The (1 3 1) face of Ac3O6B [Cmc2_1, orthorhombic] was studied in r2SCAN, where its surface energy equals 0.75 J/m².

Within r2SCAN, the (1 0 0) face of ordered MnNi2In0.5Ga0.5 [P4/mmm, tetragonal] is found to have a surface energy of 1.75 J/m².

The (1 0 3) face of ordered Mg0.25Cd0.75Te [I-42m, tetragonal] was studied in r2SCAN+rVV10, where its surface energy equals 0.54 J/m².

The (3 2 1) face of Rh3Ca4H12 [Im-3m, cubic] was studied in r2SCAN, where its surface energy equals 1.01 J/m².

The (1 0 1) face of AgCu3Ba2 [Imm2, orthorhombic] was studied in r2SCAN, where its surface energy equals 0.71 J/m².

Within r2SCAN, the (1 0 0) face of Ru2Tm3La2 [C2/c, monoclinic] is found to have a surface energy of 0.99 J/m².

Within r2SCAN, the (1 1 0) face of RuNi [Pmmn, orthorhombic] is found to have a surface energy of 2.39 J/m².

Within PBEsol, the (3 3 1) face of InIrRuHf [F-43m, cubic] is found to have a surface energy of 2.42 J/m².